First-principles data

- tetragonal NbO$_8$YZr$_2$(114) slab (I$\bar{4}$2m, #121): r²SCAN surface energy 1.25 J/m2